DFT results

At the RPBE on r²SCAN geometries level, an extra Sn atom in amorphous Ti42Si8N50 (relaxed from the largest voids, mean over sites) (remark: not checked against measurements; a learned potential made the glass; the glass settled further at some sites) shows a heat of solution relative to bulk Sn of 1.08 eV.
According to rev-vdW-DF2 on r²SCAN+rVV10 geometries, one CO2 molecule in a-SiO<sub>2</sub> (normal density, bond-switching model) (at one cell's lowest site, centred 2.97 Å from the nearest atom of the undisturbed glass, closest contact C to O 2.98 Å) (remark: not checked against measurements; the glass is a bond-switching model) has a solution energy E<sub>sol</sub> (gas-phase reference, negative = bound) of -0.43 eV.
According to PBE0-D3(BJ) on r²SCAN+rVV10 geometries, one H2 molecule in Si<sub>44</sub>N<sub>62</sub>H<sub>26</sub> model of a-SiN:H with 20% hydrogen content (at one cell's lowest site, centred 2.37 Å from the nearest atom of the undisturbed glass, closest contact H to H 2.38 Å) (remark: not checked against measurements; the glass is a bond-switching model) has a solution energy E<sub>sol</sub> (gas-phase reference, negative = bound) of -0.19 eV.
At the RPBE on rescaled r²SCAN geometries level, P trapped at a vacancy of Ru in RuAl (Pm-3m) (P next to 7 Ru and 4 Al, one Al atom moved from its own site to a site of Ru, including the vacancy's formation, P taken from PH3 with release of H2, removed Ru referred to the pure element) (remark: not checked against measurements) shows a solution energy without ZPE correction of 0.12 eV and a solution energy with zero-point vibrational energy (ZPVE) evaluated at the r2SCAN level of -0.06 eV.
According to PBEsol on r²SCAN geometries, interstitial Co in NbB2 (P6/mmm) (remark: not checked against measurements; it pushes an atom of B off its site) has a heat of solution of Co from bulk cobalt of 4.52 eV.
According to optB86b-vdW on r²SCAN geometries, the Cu<sub>Ti</sub> defect in Al1 C1 Ti2 (P6<sub>3</sub>/mmc, no. 194) (remark: not checked against measurements) has a solution energy of Cu relative to bulk Cu and bulk Ti of 3.23 eV.
According to r²SCAN, one H atom captured by the Al monovacancy in Al1 N2 Ti1 (I4<sub>1</sub>/amd, no. 141) (H next to 1 N, one Ti atom moved from its own site to a site of Al, including the vacancy's formation, H taken from H2 gas, removed Al referred to the pure element) (remark: not checked against measurements) has a solution energy without ZPE correction of 1.35 eV and a zero-point-corrected energy of solution ΔE<sub>sol</sub> of 1.52 eV.
According to RPBE on rescaled r²SCAN geometries, one F atom captured by the Nb monovacancy in Al3 Nb1 (I4/mmm, no. 139) (F next to 2 Al, including the vacancy's formation, F taken from F2 gas, removed Nb referred to the pure element) (remark: not checked against measurements) has a solution energy without ZPE correction of -0.22 eV and a solution energy with zero-point vibrational energy (ZPVE) evaluated at the r2SCAN level of -0.20 eV.
At the PBEsol on r²SCAN geometries level, the Ta<sub>i</sub> defect in N1 W2 (I4<sub>1</sub>/amd, no. 141) (remark: not checked against measurements; the host's order may not be its lowest; it pushes an atom of W off its site) shows a heat of solution of Ta from bulk tantalum of 7.59 eV.
At the optB86b-vdW on r²SCAN geometries level, the Ru<sub>i</sub> defect in N1 V1 (P-6m2, no. 187) (remark: not checked against measurements; it pushes an atom of V off its site) shows a heat of solution of Ru from bulk ruthenium of 11.91 eV.
At the PBEsol on r²SCAN geometries level, an added indium atom in amorphous silicon oxycarbide with 9% C and no H (charge +1, Fermi level at mid-gap, mean over cells' lowest sites) (remark: not checked against measurements; the glass is a bond-switching model) shows a heat of solution relative to bulk In of 0.54 eV and a solution energy (atomic In reference) of -2.18 eV.
According to r²SCAN+rVV10 on r²SCAN geometries, amorphous GeO<sub>2</sub> with one added Al atom (charge +1, Fermi level at mid-gap, mean over cells' lowest sites) (remark: not checked against measurements; a learned potential made the glass) has a heat of solution relative to bulk Al of -4.42 eV and a solution energy (atomic Al reference) of -8.16 eV.
According to HSE06 on r²SCAN geometries, amorphous HfO<sub>2</sub> with one added Cu atom (charge -1, Fermi level at mid-gap, mean over cells' lowest sites) (remark: not checked against measurements; a learned potential made the glass; charge or spin leaves the guest in some cells; the glass settled further in some cells) has a solution energy (atomic Cu reference) of 0.46 eV.
According to PBE0-D3(BJ) on r²SCAN+rVV10 geometries, one Kr atom in porous organosilicate glass (SiCOH) with two methyl groups to three Si (modelled as Si27C18O45H54) (at one cell's lowest site, centred 3.13 Å from the nearest atom of the undisturbed glass, closest contact Kr to H 3.15 Å) (remark: not checked against measurements; the glass is a bond-switching model) has a solution energy E<sub>sol</sub> (gas-phase reference, negative = bound) of -0.21 eV.
At the PBE0-D3(BJ) on r²SCAN+rVV10 geometries level, one N2 molecule in non-crystalline SiCN hydrogenated to 39 at.% H (cell formula Si<sub>36</sub>N<sub>22</sub>C<sub>28</sub>H<sub>54</sub>) (at one cell's lowest site, centred 2.2 Å from the nearest atom of the undisturbed glass, closest contact N to H 2.47 Å) (remark: not checked against measurements; the glass is a bond-switching model) shows a solution energy E<sub>sol</sub> (gas-phase reference, negative = bound) of -0.11 eV.
At the r²SCAN on r²SCAN+rVV10 geometries level, one H2O molecule in amorphous-phase HfO<sub>2</sub> (at one cell's lowest site, centred 2.21 Å from the nearest atom of the undisturbed glass, closest contact H to O 1.47 Å) (remark: not checked against measurements; a learned potential made the glass; bonds of the glass change; for the intact gas, which may also react with the glass) shows a solution energy E<sub>sol</sub> (gas-phase reference, negative = bound) of -0.30 eV.
At the r²SCAN level, one B atom captured by the Co monovacancy in Al1 Co1 (Pm-3m, no. 221) (B next to 8 Al and 6 Co, including the vacancy's formation, B taken from B2H6 with release of H2, removed Co referred to the pure element) (remark: not checked against measurements; run without spin, though r2SCAN would give the crystal moments) shows a solution energy without ZPE correction of 3.14 eV and a zero-point-corrected energy of solution ΔE<sub>sol</sub> of 2.75 eV.
According to RPBE on r²SCAN geometries, the Ti<sub>Si</sub> defect in Mo1 Si2 (I4/mmm, no. 139) (rich limits set by the pure elements or spontaneous vacancies, ignoring other compounds) (remark: not checked against measurements; may not be converged with the cell's size) has a Ti impurity formation energy in the Mo-rich limit, referenced to bulk Ti of 0.20 eV and a Ti impurity formation energy in the Si-rich limit, referenced to bulk Ti of 0.89 eV.
At the PBEsol on rescaled r²SCAN geometries level, the H<sub>i</sub> defect in Os (P6<sub>3</sub>/mmc, no. 194) (most stable site, H next to 6 Os, H taken from H2 gas) shows a solution energy without ZPE correction of 0.71 eV and a solution energy with zero-point vibrational energy (ZPVE) evaluated at the r2SCAN level of 0.75 eV.
At the rev-vdW-DF2 on r²SCAN+rVV10 geometries level, one CH4 molecule in phosphosilicate glass with one P to eight Si (modelled as Si32P4O74) (at one cell's lowest site, centred 3.19 Å from the nearest atom of the undisturbed glass, closest contact H to O 2.63 Å) (remark: not checked against measurements; the glass is a bond-switching model) shows a solution energy E<sub>sol</sub> (gas-phase reference, negative = bound) of -0.32 eV.
At the r²SCAN+rVV10 on r²SCAN geometries level, interstitially incorporated Mo in H-containing amorphous SiBCN (8% H) (charge +4, Fermi level at mid-gap, mean over cells' lowest sites) (remark: not checked against measurements; the glass is a bond-switching model; the guest binds to a flaw of the glass in some cells; the glass settled further in some cells) shows a heat of solution relative to bulk Mo of 5.70 eV and a solution energy (atomic Mo reference) of -0.29 eV.
At the r²SCAN level, an extra K atom in borosilicate glass with four B to 15 Si (charge +1, Fermi level at mid-gap, mean over cells' lowest sites) (remark: not checked against measurements; the glass is a bond-switching model) shows a heat of solution relative to bulk K of -2.40 eV and a solution energy (atomic K reference) of -3.25 eV.
According to RPBE on rescaled r²SCAN geometries, the C<sub>i</sub> defect in Si2 Ti1 (Fddd, no. 70) (most stable site, C next to 4 Si, C taken from CH4 with release of H2) (remark: not checked against measurements) has a solution energy without ZPE correction of 3.41 eV and a solution energy with zero-point vibrational energy (ZPVE) evaluated at the r2SCAN level of 2.85 eV.
At the r²SCAN+rVV10 level, one CO molecule in hydrogenated amorphous silicon, with 10% H (modelled as H12Si108) (at one cell's lowest site, centred 2.34 Å from the nearest atom of the undisturbed glass, closest contact C to H 2.35 Å) (remark: not checked against measurements; a learned potential made the glass; for the intact gas, which may also react with the glass) shows a solution energy E<sub>sol</sub> (gas-phase reference, negative = bound) of -0.03 eV and a zero-point energy (ZPE) contribution to the energy of solution of 0.03 eV.